Calculated properties

At the r2SCAN level, Sc3GaO (space group Cmcm) shows a ħω_p of 3.24 eV, a square root of the mean-square Fermi velocity of 3.26 ×10⁵ m/s, a bulk resistivity × electron mean free path of 17.0 ×10⁻¹⁶ Ω m², a min. plasma freq. of 1.82 eV, a max. plasma freq. of 4.88 eV and a product of resistivity and electron mean free path along the most favourable axis of 8.51 ×10⁻¹⁶ Ω m².